DFT results

Rb5LiO2Se in P4/mmm by r2SCAN+rVV10 → average net Bader charge per Rb atom 0.77 e, average net Bader charge per Li atom 0.85 e, average net Bader charge per O atom -1.59 e, average net Bader charge per Se atom -1.50 e